Computed values

B2GP-PLYP-D3(BJ)//ωB97X-D3(BJ) predicts that gaseous Ti(OiPr) (name: isopropoxotitanium) (remark: the doublet is spin-contaminated, so the true gap may differ much; a ground state's spin is unsure) has a relative electronic energy of the doublet state (quartet = 0) of 0.00 eV. B2GP-PLYP-D3(BJ)//ωB97X-D3(BJ) gives gaseous RhS2 (name: rhodium disulfide) (remark: the doublet is spin-contaminated, so the true gap may differ much; a ground state's spin is unsure; a species has a lower, rearranged form) a relative electronic energy of the doublet state (quartet = 0) of 0.13 eV. ωB97M-V//ωB97X-D3(BJ) gives gaseous CoS (name: cobalt monosulfide) (remark: the doublet is spin-contaminated, so the true gap may differ much) a relative electronic energy of the doublet state (quartet = 0) of 0.44 eV. ωB97M-V//ωB97X-D3(BJ) gives gaseous Zr(MeCp)2⁻ (quartet, anion of: bis(methylcyclopentadienyl)zirconium) a relative electronic energy of the doublet state (quartet = 0) of 0.35 eV. r2SCAN-D4//ωB97X-D3(BJ) gives gaseous Ru(C6H6)⁻ (quartet, anion of: (benzene)ruthenium) (remark: the doublet is spin-contaminated, so the true gap may differ much) a relative electronic energy of the doublet state (quartet = 0) of 0.46 eV. B2GP-PLYP-D3(BJ)//ωB97X-D3(BJ) gives gaseous TaH⁺ (quartet, cation of: tantalum monohydride) (remark: the doublet is spin-contaminated, so the true gap may differ much) a relative electronic energy of the doublet state (quartet = 0) of 0.37 eV. r2SCAN-D4//ωB97X-D3(BJ) predicts that gaseous TaHCl (name: chlorohydridotantalum) (remark: the doublet is spin-contaminated, so the true gap may differ much; a ground state's spin is unsure) has a relative electronic energy of the doublet state (quartet = 0) of 0.16 eV. B2GP-PLYP-D3(BJ)//ωB97X-D3(BJ) gives gaseous Ti(OH) (name: hydroxotitanium) (remark: the doublet is spin-contaminated, so the true gap may differ much; a ground state's spin is unsure) a relative electronic energy of the doublet state (quartet = 0) of 0.15 eV.